First-principles data

r²SCAN gives interstitial O at the coincidence interface of Al-terminated θ-CuAl2(001) with Ta-terminated WC-type TaN(0001) (one solute atom per 1.08 nm², matched at 3:15 surface cells, rotated by 15°, TaN strained by 0.1% and -3.7%) (remark: not checked against measurements; an idealized interface, with no sites tried inside the TaN; the host has moments that may be an artifact; the conductor would break within itself first; the fracture surfaces are metastable) an EFS^seg, bulk CuAl2 interstitial site to CuAl2 fracture surface (negative if bound) of -0.83 eV.